Ni2Ir2Cu in P-1 | r2SCAN meta-GGA | formation energy: 0.0 eV/atom
C14H14N12O6Zn in P-1, triclinic | r2SCAN+rVV10 | elastic constant (C11): 28.3 GPa | elastic constant (C12): 10.4 GPa | elastic constant (C13): 19.8 GPa | elastic constant (C22): 35.1 GPa | elastic constant (C23): 21.5 GPa | elastic constant (C33): 40.2 GPa
Cs3 O6 Pu1 Rb2 in C2/m, monoclinic | r2SCAN+U | volume: 22 Å³/atom
AgZn3Al in Cm | r2SCAN meta-GGA | elastic constant (C44): 29.1 GPa | elastic constant (C55): 26.0 GPa | elastic constant (C66): 36.7 GPa | elastic constant (C15): 2.1 GPa | elastic constant (C25): 4.2 GPa | elastic constant (C35): -7.5 GPa